{"compound": "ordered Ga0.5Al1.5O3", "space_group": "R3", "system": "lead-on-gallium substitution, sublattice concentration 1/4", "method": "PBE", "cell parameter a [Å]": 4.941, "c-axis lattice parameter [Å]": 13.33, "doped-site bond distance d_avg, averaged over the 6 nearest neighbours [Å]": 2.290, "per-atom volume change ΔV/V0 [%]": 3.544}
{"compound": "K2HgO2(100) surface", "space_group": "I4/mmm", "system": "7.8 Å thin film", "method": "LDA", "IP [eV]": 3.2}
{"compound": "rock-salt SnAs", "system": "germanium-on-arsenic substitution, sublattice concentration 1/16", "method": "PET-MAD-S 1.6 (machine-learned potential)", "substitution energy E_sub [eV]": 0.7}
{"compound": "ordered GeTe0.5Se0.5", "system": "nanosheet", "method": "HSE06@PBE", "IP [eV]": 4.6}
{"compound": "antifluorite Li2S", "space_group": "Fm-3m", "system": "chlorine-on-sulfur substitution, x_Cl = 5%", "method": "r²SCAN", "cell parameter a [Å]": 5.698, "doped-site bond distance d_avg, averaged over the 8 nearest neighbours [Å]": 2.627, "per-atom volume change ΔV/V0 [%]": 0.364}
{"compound": "cinnabar (HgS)", "space_group": "P3_221", "system": "(10-10) facet, 4.8 Å thin film", "method": "PBEsol", "remark": "doubtful: a label or description may not fit the structure that was computed", "IP [eV]": 6.0, "experimental value": "HgS (phase not stated): ionisation energy 5.9 eV (photoelectric threshold)"}
{"compound": "NdOI", "space_group": "P4/nmm", "method": "PBE+D3(BJ)", "largest atomic spin magnetic moment [Bohr magnetons]": 2.873}
{"compound": "HfZr2GeO8", "space_group": "Pmmm", "method": "PBEsol", "density [g/cm³]": 6.528, "⟨dNN⟩ [Å]": 2.014, "cell parameter a [Å]": 3.150, "length of lattice vector b [Å]": 6.691, "c-axis lattice parameter [Å]": 6.778, "average distance from Zr to its 6 nearest neighbors [Å]": 2.089}
{"compound": "CoNiSi2(010) surface", "space_group": "Pmc2_1", "system": "17.2 Å thin film", "method": "r²SCAN", "electron work function [eV]": 4.2}
{"compound": "B1 LaSb(001) surface", "system": "13.1 Å thin film", "method": "rev-vdW-DF2", "remark": "doubtful", "D(E) averaged from about 0.2 eV below to about 0.2 eV above EF [states/eV per atom]": 0.119}
{"compound": "GaAl3In2N6", "space_group": "P3m1", "system": "Cd substituting for Ga, 1 in 4", "method": "PBE", "substitution energy E_sub [eV]": 3.3}
{"compound": "ordered In0.25Ga0.75Se", "space_group": "Cm", "method": "SevenNet-0+D3(BJ) (machine-learned potential)", "remark": "without LO-TO splitting", "highest optical phonon frequency at Γ [cm-1]": 275}